1. amorphous SiO2 surface with 4.1 OH groups per nm², band of the bend of OH bonded to Si (mixed with the Si-O stretch of OH bonded to Si; motion of the slab's own bonds; the 3rd highest in wavenumber of 3 such; 2 modes per cell) at the reacting site before the step O-H* + SiMe3(OMe) → O-SiMe2(OMe)* + CH4, cell area 1.5 nm²: rev-vdW-DF2 (remark: such values missed their lab check in r2SCAN+rVV10; one small patch, and a learned potential made the glass) harmonic vibrational frequency (intensity-weighted average) 846 cm^-1